Q: What does transition-state theory on optB88-vdW//r2SCAN+rVV10 (no better than guessing on published processes) give for the initial uptake of trihydrido(trimethylamine)aluminium with no inhibitor on clean Ru(0001) vs. amorphous SiO2 with 4.1 OH/nm² (precursor at 10 Pa) (remark: r2SCAN+rVV10 missed its lab check on sticking probabilities; first steps on ideal surfaces, not a film's selectivity; one patch of a glass that a learned potential made; the slab has a lower form; this approach missed its lab check on selectivity; uptake on Ru(0001) may be too high)?
A: The log10 of the uptake rate ratio of Ru(0001) to SiO2 at 150 °C is 0.0, the log10 of the uptake rate ratio of Ru(0001) to SiO2 at 250 °C is 0.0 and the log10 of the uptake rate ratio of Ru(0001) to SiO2 at 350 °C is 0.0.